When the (21-30) face of LuAP in P63cm is calculated with DFT-r2SCAN, the E_surf is 1.18 J m⁻².
When Sc2NiGe6 (scandium nickel germanide) in Cmmm (compare: mixture) is calculated with LDA against the same mixture relaxed again, the LDA energy relative to the mixture of competing phases is -22 meV atom⁻¹.